First-principles data

[r2SCAN ΔSCF on r2SCAN+rVV10 geometries] aminated (001)-oriented monoclinic HfO2 with surface densities of 3.8 nm⁻² for bridging NH2 and 3.8 nm⁻² for bridging OH, O atom (in HO2; bonded to H and O; donating an H bond to O) of reacted O3 (split into HO2 (with H from the slab, on Hf) and H2NO (with NH2 from the slab, with no bond to the surface)), adsorption density 0.95 nm⁻² (remark: not checked against measurements; the surface is metastable, as it has a lower form; other products may be lower): initial-state part of the O 1s shift (relative to O bonded to 2 O in gaseous O3) = -7.26 eV